{"compound": "transition state of the gas-phase abstraction Sc(MeCp)3 + H → Sc(cyclo[C(CH2)CHCHCHCH])(MeCp)2 + H2", "system": "doublet pathway", "method": "ωB97X-D3(BJ)", "d(C–H) of the breaking bond [angstrom]": 1.28, "Mayer bond order (MBO) of the C–H bond being broken": 0.58, "interatomic distance of the nascent H-H bond [angstrom]": 1.04, "Mayer bond index of the incipient H–H bond": 0.35}
{"compound": "the gas-phase abstraction Rh(EtCp)(chd) + H → Rh(cyclo[C(CHCH3)CHCHCHCH])(chd) + H2", "system": "chd: 1,3-cyclohexadiene", "method": "ωB97X-D3(BJ)", "C–H bond distance (reacting bond, first reactant) [angstrom]": 1.10, "Mayer bond order of the first reactant's reacting carbon–hydrogen bond": 0.94, "first reactant's Hirshfeld charge on rhodium [e]": 0.33, "q(C) at the reaction center of reactant 1 (Hirshfeld) [e]": -0.07}
{"compound": "the transition state of the gas-phase oxidative addition CoCp(CO) + CH4 → CoH(CH3)Cp(CO)", "system": "singlet path", "method": "ωB97X-D3(BJ)", "d(C–H) of the breaking bond [angstrom]": 1.56, "Mayer bond order (MBO) of the C–H bond being broken": 0.28, "length of the developing cobalt–carbon bond [angstrom]": 2.01, "Mayer bond index for the forming Co-C bond": 0.74, "length of the developing cobalt–hydrogen bond [angstrom]": 1.44, "Mayer bond index for the forming Co-H bond": 0.65}
{"compound": "gaseous CH2FI⁺", "system": "doublet, cation of: fluoroiodomethane", "method": "ωB97X-D3(BJ)", "distance from central C to ligand H [angstrom]": 1.094, "interatomic distance d(C-F) [angstrom]": 1.320, "interatomic distance d(C-I) [angstrom]": 2.197, "θ(F–C–H) [°]": 113, "θ(F–C–I) [°]": 110, "H–C–H angle [°]": 114}
{"compound": "abstraction reaction Si(CH₃)₄ + OH → Si(CH₂)(CH₃)₃ + H₂O in the gas phase", "method": "ωB97X-D3(BJ)", "C–H bond distance (reacting bond, first reactant) [angstrom]": 1.10, "Mayer bond order of the first reactant's reacting carbon–hydrogen bond": 0.93, "q(C) at the reaction center of reactant 1 (Hirshfeld) [e]": -0.24}
{"compound": "reactant complex of the gas-phase abstraction MoO2(acac)2 + H → MoO2(CH3C(O)CHC(CH2)O)(acac) + H2", "system": "doublet; acac: acetylacetonate", "method": "ωB97X-D3(BJ)", "interatomic distance R(C-H) for the bond cleaved during the reaction [angstrom]": 1.10, "Mayer bond order of the reaction's scissile C–H bond": 0.95, "H–H distance (bond formed in the reaction) [angstrom]": 3.89, "Mayer bond index for the H-H bond formed by the reaction": 0.00}
{"compound": "transition state of the gas-phase oxidative addition WCp2 + CH4 → WH(CH3)Cp2", "system": "reaction path with spin multiplicity 3", "method": "ωB97X-D3(BJ)", "d(C–H) of the breaking bond [angstrom]": 1.36, "Mayer bond order (MBO) of the C–H bond being broken": 0.44, "length of the developing tungsten–carbon bond [angstrom]": 2.33, "Mayer bond index for the forming W-C bond": 0.56, "length of the developing tungsten–hydrogen bond [angstrom]": 1.74, "Mayer bond index for the forming W-H bond": 0.54}
{"compound": "reactant complex of the gas-phase abstraction Ru(EtCp)2 + OH → Ru(cyclo[C(CH2CH2)CHCHCHCH])(EtCp) + H2O", "system": "spin multiplicity 2", "method": "ωB97X-D3(BJ)", "interatomic distance R(C-H) for the bond cleaved during the reaction [angstrom]": 1.10, "Mayer bond order of the reaction's scissile C–H bond": 0.96, "r_O–H (bond formed during the reaction) [angstrom]": 2.70, "Mayer bond order (MBO) of the O–H bond created during the reaction": 0.00}
{"compound": "pre-reactive complex of the abstraction Ga(CH₃)₃ + CH₃ → Ga(CH₂)(CH₃)₂ + CH₄ in the gas phase", "system": "spin multiplicity 2", "method": "ωB97X-D3(BJ)", "interatomic distance R(C-H) for the bond cleaved during the reaction [angstrom]": 1.10, "Mayer bond order of the reaction's scissile C–H bond": 0.95, "r_C–H (bond formed during the reaction) [angstrom]": 3.43, "Mayer bond order (MBO) of the C–H bond created during the reaction": 0.00}
{"compound": "intermediate minimum on the potential energy surface for the gas-phase oxidative addition W(CO)₅ + CH₄ → WH(CH₃)(CO)₅", "system": "spin singlet, new bonds made and old ones not yet broken, off-path", "method": "ωB97X-D3(BJ)", "interatomic distance R(C-H) for the bond cleaved during the reaction [angstrom]": 1.12, "Mayer bond order of the reaction's scissile C–H bond": 0.88, "r_W–C (bond formed during the reaction) [angstrom]": 2.76, "Mayer bond order (MBO) of the W–C bond created during the reaction": 0.20, "r_W–H (bond formed during the reaction) [angstrom]": 2.19, "Mayer bond order (MBO) of the W–H bond created during the reaction": 0.11}
{"compound": "the gas-phase abstraction Ir(acac)(CO)2 + H → Ir(CH3C(O)CHC(CH2)O)(CO)2 + H2", "system": "acac: acetylacetonate", "method": "ωB97X-D3(BJ)", "C–H bond distance (reacting bond, first reactant) [angstrom]": 1.10, "Mayer bond order of the first reactant's reacting carbon–hydrogen bond": 0.95, "first reactant's Hirshfeld charge on iridium [e]": 0.09, "q(C) at the reaction center of reactant 1 (Hirshfeld) [e]": -0.11}
{"compound": "transition state of the gas-phase abstraction Rh(acac)(cod) + OH → Rh(CH3C(O)CHC(CH2)O)(cod) + H2O", "system": "doublet path; acac: acetylacetonate, cod: 1,5-cyclooctadiene", "method": "ωB97X-D3(BJ)", "d(C–H) of the breaking bond [angstrom]": 1.49, "Mayer bond order (MBO) of the C–H bond being broken": 0.45, "length of the developing oxygen–hydrogen bond [angstrom]": 1.21, "Mayer bond index for the forming O-H bond": 0.48}
{"compound": "gas-phase abstraction Cu(iPr-amd) + OH → Cu(CH3CH(CH2)NC(CH3)NCH(CH3)CH3) + H2O", "system": "iPr-amd: N,N'-diisopropylacetamidinate", "method": "ωB97X-D3(BJ)", "C–H bond distance (reacting bond, first reactant) [angstrom]": 1.10, "Mayer bond order of the first reactant's reacting carbon–hydrogen bond": 0.97, "first reactant's Hirshfeld charge on copper [e]": 0.36, "q(C) at the reaction center of reactant 1 (Hirshfeld) [e]": -0.13}
{"compound": "transition state of the gas-phase abstraction Ru(PhEt)(chd) + OH → Ru(cyclo[CH2CHCHCHCHCH])(PhEt) + H2O", "system": "doublet path; PhEt: ethylbenzene, chd: 1,3-cyclohexadiene", "method": "ωB97X-D3(BJ)", "d(C–H) of the breaking bond [angstrom]": 1.38, "Mayer bond order (MBO) of the C–H bond being broken": 0.50, "length of the developing oxygen–hydrogen bond [angstrom]": 1.21, "Mayer bond index for the forming O-H bond": 0.47}
{"compound": "the transition state of the gas-phase abstraction Ru(C2H5)Cp(CO)2 + CH3 → Ru(CH3CH)Cp(CO)2 + CH4", "system": "doublet path", "method": "ωB97X-D3(BJ)", "d(C–H) of the breaking bond [angstrom]": 1.28, "Mayer bond order (MBO) of the C–H bond being broken": 0.55, "length of the developing carbon–hydrogen bond [angstrom]": 1.43, "Mayer bond index for the forming C-H bond": 0.50}
{"compound": "transition state of the gas-phase abstraction Ru(C2H5)Cp(CO)2 + OH → Ru(C2H4)Cp(CO)2 + H2O", "system": "doublet pathway", "method": "ωB97X-D3(BJ)", "d(C–H) of the breaking bond [angstrom]": 1.17, "Mayer bond order (MBO) of the C–H bond being broken": 0.78, "length of the developing oxygen–hydrogen bond [angstrom]": 1.46, "Mayer bond index for the forming O-H bond": 0.27}